Simulation summary

PBE predicts that Ba2Bi3F13 [P1] has a magnetic moment of 0.00 μ_B/atom. r2SCAN gives CsGaMo₂O₈ [P-3] a magnetic moment of 0.00 μ_B/atom. r²SCAN+rVV10 gives VTcBr₆ [R3] a magnetic moment of 0.00 μ_B/atom. r²SCANh gives CuZnGaSe3 [Cm] a magnetic moment of 0.00 μ_B/atom. PBE gives FeWO₄ [F-43m] a magnetic moment of 0.67 μ_B/atom. HSE06 predicts that CaMgMnBi2 [P-3m1] has a magnetic moment of 0.00 μ_B/atom. r²SCAN+rVV10 predicts that ε-Lu₂S₃ has a magnetic moment of 0.00 μ_B/atom. r2SCAN predicts that LiBi [P4/mmm] has a magnetic moment of 0.00 μ_B/atom. r2SCAN gives OsGa2As6 [P-1] a magnetic moment of 0.00 μ_B/atom. r2SCAN predicts that KLu(SO₄)₂ [C2] has a magnetic moment of 0.00 μ_B/atom. r²SCAN+rVV10 gives CsRh₂Sb₂ [I4/mmm] a magnetic moment of 0.00 μ_B/atom. HSEsol gives Cs3RbBr4 [R-3m] a magnetic moment of 0.00 μ_B/atom.